Computed values

| Compound | Symmetry | Method | Calculated band gap [eV] |
|---|---|---|---|
| NbCo4Rh | F-43m | HSE06 | 0.0 |
| HgNiF₂ | Fdd2 | HSE06 | 1.4 |